{"formula": "sapphire (aluminum(III) oxide)", "case": "As on the Al site (AsAl), charge -3, spin 1/2, about C1 symmetry, nucleus: O with 3 Al at 1.77 to 1.91 Å and 1 As at 2.01 Å, 2.01 Å from the atom with the most spin", "xc": "HSE06", "remark": "this charge is never the stable one", "isotropic ¹⁷O hyperfine coupling a [MHz]": -26.5, "axial ¹⁷O hyperfine coupling b (A∥ = a + 2b) [MHz]": -7.91, "quadrupole coupling eQVzz/h of ¹⁷O [MHz]": -1.84, "field-gradient asymmetry η": 0.05, "net spin on the atom (in its Voronoi cell) [electrons]": 0.054, "net s spin on the atom (in its PAW sphere) [electrons]": 0.003}
{"formula": "gas-phase reaction Hf(CH3O)3Cp + Si(OH)(NH2)3 → Hf(OSi(NH2)3)(CH3O)2Cp + CH3OH", "case": "second reactant: a molecular model of a silanol on nitride; surface modeled: silicon nitride", "xc": "r²SCAN-D4//ωB97X-D3(BJ)", "remark": "not checked against measurements; the saddle lies below the separated products", "activation enthalpy at 298 K (from separated reactants, singlet path) [kJ/mol]": -38.5}
{"formula": "regular Ga-O bond near the interface of amorphous SiO2 on β-Ga2O3(-201)", "case": "0.0 Å into the β-Ga2O3 from interface 1, total charge 0, reaction: Ga-O + H2 → Ga-H + H-O", "xc": "HSE06", "remark": "one path at one site in one model; the bonds that change differ from those named; not checked against measurements", "energy of the initial state relative to the neutral site alone and H2 in the gas [eV]": 0.71, "energy of the transition state relative to the neutral site alone and H2 in the gas [eV]": 0.75, "energy of the final state relative to the neutral site alone and H2 in the gas [eV]": -0.30}
{"formula": "atomic H adsorbed on Ru(0001) precovered with 1.9 dmbd per nm²", "case": "1.59 nm² cell, dmbd: 2,3-dimethylbutadiene", "xc": "RPBE//rev-vdW-DF2", "remark": "the same calculation in rev-vdW-DF2 missed its lab check on clean surfaces; the clean surface's cell may differ in width", "change in adsorption energy from the clean surface (positive if weaker) [eV]": 0.05}
{"formula": "gas-phase dissociative ionization e⁻ + Ni(CO)2(NMe3) → Ni(CO)(NMe3) + CO⁺ + 2 e⁻", "xc": "r²SCAN-D4//ωB97X-D3(BJ)", "remark": "not checked against measurements", "thermochemical threshold energy at 0 K [eV]": 15.46}
{"formula": "overlayer of SiCl on the TiSi2(131) slab terminated by both Si and Ti atoms (Strukturbericht C54, bulk axes a < b < c)", "case": "supercell area of 1.11 nm²", "xc": "RPBE//rev-vdW-DF2", "remark": "not checked against measurements; at best metastable in rev-vdW-DF2", "mean formation energy per adsorbate (0.9 per nm², against SiH4(g), HCl(g) and H2(g)) [eV]": -1.36, "mean formation energy per adsorbate (10.9 per nm², against SiH4(g), HCl(g) and H2(g)) [eV]": -0.33}
{"formula": "amorphous InGaZnO4 quenched at 270 K/ps", "case": "Ga atom (bonded to 5 O; 3.98 Å from the defect) at an O vacancy holding two H (charge +2; as one H on metal and a hydroxyl; the missing O was bonded to 3 Zn; nearest metals Zn at 1.8 Å, Zn at 2.2 Å, Zn at 2.5 Å, Zn at 3.2 Å and In at 3.7 Å)", "xc": "r2SCAN", "remark": "such values missed their lab check; a learned potential made the glass", "quadrupole coupling C_Q of ⁷¹Ga [MHz]": 13.8, "field-gradient asymmetry η": 0.11}
{"formula": "AlN(10-10), with one NH2 on each top Al and one H on each top N, after replacing 6.5 NH2 per nm² by Cl", "case": "reaction NH2(surface) + 1/2 Cl2(g) → Cl(surface) + 1/2 N2(g) + H2(g), 0.93 nm² cell", "xc": "r²SCAN+rVV10", "remark": "not checked against measurements", "mean reaction energy (from zero up to this coverage) [eV]": -0.77}